Calculated properties

- *PF2O → *PF2 + *O over Rh(111): rev-vdW-DF2 (remark: not checked against measurements) reaction energy at infinite separation of the adsorbed species 0.24 eV
- MoO2Cl2* dissociation to MoO2Cl* + Cl* over the hexagonal MoSi2(10-11) surface with Si termination: rev-vdW-DF2 (remark: this method puts whole depositions too far uphill) reaction energy at infinite separation of the adsorbed species -0.50 eV
- (101) surface of α-cristobalite SiO2 with 4.9 single Si-OH groups per nm², reaction O-H* + MoCl5 → O-MoCl4* + HCl, 1.63 nm² cell: rev-vdW-DF2//r²SCAN+rVV10 (remark: not checked against measurements) ΔEr for forming the adsorbed products from the non-interacting reactants -0.84 eV, net reaction energy with reactants and products at infinite separation -0.44 eV, desorption energy of the gaseous by-product 0.40 eV
- the reaction Zn(C2H5)2* → Zn(C2H5)* + C2H5* on Ir(111): optB88-vdW//rev-vdW-DF2 (remark: this method puts whole depositions too far uphill) reaction energy at infinite separation of the adsorbed species -0.82 eV
- AlFI* → AlI* + F* on the Al-terminated Al3Ti(110) surface: RPBE//rev-vdW-DF2 (remark: this method puts whole depositions too far uphill) reaction energy at infinite separation of the adsorbed species 0.42 eV
- elementary step H2O* + Cl* → HCl* + OH* on Mo(110): optB88-vdW//rev-vdW-DF2 (remark: not checked against measurements) reaction energy at infinite separation of the adsorbed species 1.01 eV
- Cu2O(100) with 5.6×10¹⁴ cm⁻² bridging OH (copper native oxide model), reaction C6H11O* + H2 → C6H12O + H* at a full inhibitor layer of 3-hexyne (bound by hexyne + H* → C6H11*; 2.8 per nm²), 1.43 nm² cell: rev-vdW-DF2//r²SCAN+rVV10 (remark: r2SCAN+rVV10 missed its lab check on layers' densities and losses; the gaseous product is hardly bound there) ΔEr for forming the adsorbed products from the non-interacting reactants 0.75 eV
- conversion of IrCl2* + H* into IrCl* + HCl* on the Si-terminated IrSi(011) slab (bulk cell with b < a < c): r²SCAN+rVV10//rev-vdW-DF2 (remark: this method puts whole depositions too far uphill) reaction energy at infinite separation of the adsorbed species 1.08 eV
- *CF2 → *CF + *F over Ru(0001): optB88-vdW//rev-vdW-DF2 (remark: not checked against measurements) reaction energy at infinite separation of the adsorbed species -1.30 eV
- reaction Ta((CH3)3CN)(N(CH3)2)2(NH3)* → Ta((CH3)3CN)(N(CH3)2)(NH3)* + N(CH3)2* on N-terminated ε-TaN(10-11): optB88-vdW//rev-vdW-DF2 (remark: this method puts whole depositions too far uphill) reaction energy at infinite separation of the adsorbed species -0.97 eV
- otherwise H-covered diamond(111), reaction CH3* → CH2* + H* (decomposition of an adsorbed fragment; the group's H moves to a surface C atom that is two bonds from its site) at two neighbouring top atoms (C-CH3 and bare C), 0.88 nm² cell: r²SCAN+rVV10 (remark: not checked against measurements) reaction energy 0.04 eV
- amorphous Si3N4 with 4.3 NH2 and 4.3 NH per nm², reaction N-H* + Hf(NMe2)4 → N-Hf(NMe2)3* + HNMe2 (Hf(NMe2)4 = tetrakis(dimethylamido)hafnium) at a full inhibitor layer of trichloro(propyl)silane (bound by Si(nPr)Cl3 + H* → SiC3H7Cl2* + HCl; 2.6 per nm²), 1.16 nm² cell: ωB97M-V//r²SCAN+rVV10 (remark: not checked against measurements; its edge-sharing tetrahedra may be unusually reactive; one patch of a glass that a learned potential made; the slab has a lower form) ΔEr for forming the adsorbed products from the non-interacting reactants 0.88 eV
- a-HfO2 with an OH site density of 6.7 sites/nm², reaction Hf(NEtMe)4 → HfC12H32N4(H)* (in which the surface's O-H bond parts, with what it took from the surface in brackets; Hf(NEtMe)4 = tetrakis(ethylmethylamido)hafnium) at a full inhibitor layer of acetylacetone (enol) (bound by Hacac + OH* → C5H7O2* + H2O; 3.3 per nm²), 1.19 nm² cell: HSE06-D3(BJ)//r²SCAN+rVV10 (remark: not checked against measurements; a product has no bond to the surface, and might desorb; one patch of a glass that a learned potential made) ΔEr for forming the adsorbed products from the non-interacting reactants 0.61 eV
- Si0.5Ge0.5(100)-(2×1) slab with every dimer atom bonded to a single Cl, etch step (*Si)SiCl3 → *SiCl + SiCl2(g) (SiCl2 leaving; once the site has reacted with 2 Cl2), 1.22 nm² cell: rev-vdW-DF2//r²SCAN+rVV10 (remark: r2SCAN+rVV10 missed its lab check on desorption; includes the strain of a crowded layer; one random arrangement of the alloy) net reaction energy after product desorption 0.73 eV
- otherwise clean Si(001)-(2×1) surface, reaction SiH2* → SiH* + H* (decomposition of an adsorbed fragment; the group's H moves to a surface Si atom that is two bonds from its site) bridging the two atoms of one dimer (Si and Si), 2.36 nm² cell: r²SCAN+rVV10 (remark: not checked against measurements; the path was followed in a higher electronic state) energy change of the reaction 0.07 eV
- fragmentation of cyclo[CH(SiH2)CHCHCHCH] into Cp and SiH2 (all species adsorbed) on the (210) plane of TiSi (Si termination, axes ordered b < c < a): RPBE//rev-vdW-DF2 (remark: not checked against measurements) reaction energy at infinite separation of the adsorbed species -0.49 eV
- biaxially strained (−1.5%) clean Ge(001)-(2×1), reaction BH3(g) → BH2* + H* (dissociative adsorption) at the two atoms of one dimer (bare Ge and bare Ge), 2.48 nm² cell: rev-vdW-DF2//r²SCAN+rVV10 (remark: not checked against measurements; other bonds change too) reaction energy relative to the separated reactants -1.19 eV
- reaction CN* → C* + N* on Si-terminated MnP-type RhSi(011) (axes b < a < c): r²SCAN+rVV10//rev-vdW-DF2 (remark: not checked against measurements) reaction energy at infinite separation of the adsorbed species 2.04 eV
- bimolecular surface step on Al/Co-terminated CoAl(110) that takes Co(tmeda)Cl2* + Al(C2H5)3* to Co(tmeda)Cl* + Al(C2H5)3Cl*, tmeda: tetramethylethylenediamine: r²SCAN+rVV10//rev-vdW-DF2 (remark: this method puts whole depositions too far uphill; the energy of spin polarization is rev-vdW-DF2's; the slab's lower magnetic state isn't used) reaction energy at infinite separation of the adsorbed species -0.89 eV
- amorphous WO3 with 4.1 OH per nm² (a model of tungsten's native oxide), reaction O-H* + Si(nPr)(OMe)3 → O-Si(nPr)(OMe)2* + MeOH (Si(nPr)(OMe)3 = trimethoxy(propyl)silane), 1.46 nm² cell: optB88-vdW//r²SCAN+rVV10 (remark: not checked against measurements; one patch of a glass that a learned potential made) ΔEr for forming the adsorbed products from the non-interacting reactants -1.87 eV, net reaction energy with reactants and products at infinite separation -0.94 eV, overall reaction energy, separated reactants to separated products (annealed surface) -1.09 eV, desorption energy of the gaseous by-product 0.93 eV
- cyclo[CH(SiH)CHCHCHCH](ads) → cyclo[CH(Si)CHCHCHCH](ads) + H(ads) on the mixed Ru/Si-terminated (110) surface of CsCl-structured RuSi: optB88-vdW//rev-vdW-DF2 (remark: not checked against measurements) reaction energy at infinite separation of the adsorbed species 0.40 eV
- NH3(ads) → NH2(ads) + H(ads) on CoSi2(110) with mixed Co/Si termination: r²SCAN+rVV10//rev-vdW-DF2 (remark: not checked against measurements) reaction energy at infinite separation of the adsorbed species -0.44 eV
- reaction Ti(CH3CH(CH3)O)(CH3C(CH3)O)* → Ti(CH3CH(CH3)O)* + CH3C(CH3)O* on N/Ti-terminated TiN(100): rev-vdW-DF2 (remark: this method puts whole depositions too far uphill) reaction energy at infinite separation of the adsorbed species 2.06 eV
- reaction cyclo[CH(SiCl2)CHCHCHCH]* → (Cp)* + SiCl2* on Si-terminated ZrSi2(021) (axes c < a < b): RPBE//rev-vdW-DF2 (remark: not checked against measurements) reaction energy at infinite separation of the adsorbed species -0.55 eV